GaAs (F-43m) with F on 6.25% of the As sites (1.4×10²¹ cm⁻³), periodic array of neutral dopants, at the undoped r2SCAN lattice, site symmetry mm2 / r²SCAN (remark: the host is distorted throughout the cell) / mean linear lattice strain if the cell were freed -0.579 % / linear lattice strain per dopant density -4.21 Å³
monoclinic ZrO2 (P21/c), Ge on Zr's site next to a vacancy of O, charge -1, spin 1/2, on the O site with 3 Zr at a mean 2.09 Å, about C1 symmetry, nucleus: O with 3 Zr at 2.07 to 2.16 Å, 2.93 Å from the atom with the most spin / HSE06 / isotropic ¹⁷O hyperfine coupling a -14.4 MHz / axial ¹⁷O hyperfine coupling b (A∥ = a + 2b) -2.08 MHz / quadrupole coupling eQVzz/h of ¹⁷O 0.90 MHz / field-gradient asymmetry η 0.38 / net spin on the atom (in its Voronoi cell) 0.025 electrons / net s spin on the atom (in its PAW sphere) 0.002 electrons
Mg-W co-doped h-BN-like AlN (6.25% Mg, 2.08% W of cation sites), constrained to be planar, σ = 0, single SQS configuration, Al44Mg3WN48 / r2SCAN+rVV10 / effective coordination number of Al 4.7 / mean bond length of Al 1.947 Å / effective coordination number of Mg 4.8 / mean bond length of Mg 2.063 Å / effective coordination number of W 4.7 / mean bond length of W 1.934 Å
Mo(acac)3(ads) → Mo(acac)2(ads) + acac(ads) on CH3-precovered Mo(110) (4.6 CH3/nm²), 1.75 nm² cell, acac: acetylacetonate / RPBE//rev-vdW-DF2 (remark: it binds differently on the clean surface) / energy of the transition state less that on the clean surface, both relative to the gas 4.00 eV
second intermediate in the aqueous cleavage of the Mo-N bond of MoO2(OH)-NHMoO2OH (a cluster model of the oxidised surface of a nitride of Mo) by H2O2 (keeping its O-O bond), 3 further explicit waters, etchant at 1 mol/L, a path on which the metal first binds the new group; at this point: with the bond whole and a new group other than water on the metal / ωB97M-V/SMD//B3LYP-D4 / Mo-N Wiberg bond order (bond to the leaving group) 0.42 / intrinsic atomic orbital charge on the central Mo 1.82 e / intrinsic atomic orbital charge on the leaving N -0.94 e
α-cristobalite SiO2(101) with 4.9 single silanols per nm², band of the O-H stretch of weakly hydrogen-bonded OH bonded to Si (one mode per cell) at the reacting site after the step O-HfI3* + H → O-HfI2* + HI (earlier: HfI4 binds at O-H and loses I as HI), 1.6 nm² cell / rev-vdW-DF2 (remark: not checked against measurements; the product may have lower forms) / infrared intensity (per cell, field normal to the surface) 160 km/mol
SiH2(NHtBu)2 adsorbed on GaN(0001), with OH on three in four of the top Ga atoms and H2O on the rest, coverage 0.95 per nm², intact / r2SCAN+rVV10 (remark: the slab has an unscreened polarization field; the surface is metastable, as it has a lower form) / deformation energy of the surface 0.11 eV / deformation energy of the adsorbate 0.16 eV / interaction energy of the deformed adsorbate and surface -1.11 eV / nonlocal dispersion term of the adsorption energy -0.61 eV
amorphous In-Ga oxide (In:Ga = 2:1), mean spectrum of 8 random O atoms, defect-free, quenched sample 8, 1 eV broadening, energy scale calibrated to ZnO's measured peak / r2SCAN with a full core hole (remark: not checked against measurements; a learned potential made the glass) / peak cross-section of the O K-edge absorption (the only peak) 1.00 Mb
non-crystalline Ga-Zn oxide of metal composition Ga:Zn = 5:1, O atom (neighbours Ga at 1.82 Å (which has 4 O), Ga at 1.89 Å (5 O), Zn at 2.02 Å (4 O); 2.53 Å from the defect) at an O vacancy holding one H (charge +1; as H on metal; the missing O was bonded to 2 Ga and 1 Zn; nearest metals Ga at 1.8 Å, Ga at 2.2 Å, Zn at 2.4 Å, Ga at 2.9 Å and Ga at 3.1 Å) / r²SCAN (remark: not checked against measurements; a learned potential made the glass; without the cell's charged background, about 0.2 eV higher per unit of positive charge; with the core hole its sign may differ) / initial-state O 1s binding-energy shift (relative to its element's mean in the defect-free film) -0.02 eV / initial-state O 1s binding-energy shift (relative to the same atom without the defect) 0.21 eV
a-Si3N4 with 4.3 NH2/nm² and 4.3 NH/nm², etch step (*N)2SiF2 + HF(g) + HF(g) → (*N)SiF3 + *NH + HF(g) (HF breaking the Si-N back bond, with a second HF as the proton's relay; once the site has reacted with 1 HF), at the Si atom initially bonded to two F (1.59, 1.61 Å) and two N (1.73, 1.75 Å), 1.73 Å bond cleaved, 1.16 nm² surface cell / RPBE//r2SCAN+rVV10 (remark: not checked against measurements; one patch of a glass that a learned potential made; one site of one small amorphous model; the surface is metastable, as it has a lower form) / reaction energy (from the separated reactants to the separated products, at the best site found) -1.15 eV
gas-phase dissociation ZrCl3(hmds) → ZrCl2(hmds) + Cl, hmds: bis(trimethylsilyl)amido / ωB97M-V//ωB97X-D3(BJ) (remark: not checked against measurements) / bond dissociation energy at 0 K 4.97 eV
amorphous In-Ga-Zn oxide (In:Ga:Zn = 2:1:1), O atom (bonded to 2 Ga and 2 Zn at 1.87 to 2.31 Å), defect-free, quenched sample 8 / r²SCAN (remark: such values missed their lab check; a learned potential made the glass) / quadrupole coupling C_Q of ¹⁷O -3.05 MHz / field-gradient asymmetry η 0.79
the gas-phase dissociation Fe(CO)3(py) → Fe(CO)3 + pyridine, py: pyridine / PBE0-D3(BJ)//ωB97X-D3(BJ) (remark: not checked against measurements) / bond dissociation energy at 0 K 1.38 eV
reaction Co(iPr-amd)2* → Co(CH3CH(CH3)NC(CH2)NCH(CH3)CH3)(iPr-amd)* + H* on Co/Si-terminated CoSi2(110), iPr-amd: N,N'-diisopropylacetamidinate / optB88-vdW//rev-vdW-DF2 (remark: the same calculation in rev-vdW-DF2 missed its lab check; the barrier may be far too high, as the path may not begin at the reactant's lowest pose) / activation barrier from the adsorbed reactant 0.57 eV / energy of the transition state relative to the gas-phase reactant -2.30 eV
a-InGaZnO (In:Ga:Zn = 3:1:1), In atom (neighbours O at 2.09, 2.11, 2.15 and 2.21 Å; nearest metal In at 3.15 Å; 2.01 Å from the defect) with the most spin in its sphere at an O vacancy with one H 3.0 Å away (charge 0; as H on metal; the missing O was bonded to 2 In, 1 Ga and 1 Zn; the metals nearest to the vacant site are In at 2.0 Å, In at 2.1 Å, In at 2.5 Å, Zn at 2.6 Å and Ga at 3.2 Å) / r²SCAN (remark: not checked against measurements; a learned potential made the glass; this method's Ga and In couplings were 30 to 70% too small in two measured radicals; the isotropic part lacks core polarization; this form is never the stable one in HSE06) / isotropic ¹¹⁵In hyperfine coupling 2420 MHz / principal ¹¹⁵In hyperfine value (smallest in size) 2350 MHz / principal ¹¹⁵In hyperfine value (middle in size) 2354 MHz / principal ¹¹⁵In hyperfine value (largest in size) 2557 MHz
saddle point for the gas-phase MoI4 + Zn(C2H5)2 → Mo(C2H5)I3 + Zn(C2H5)I ligand-exchange reaction, on the triplet surface / ωB97X-D3(BJ) / net spin population on the first reactant's atoms 1.91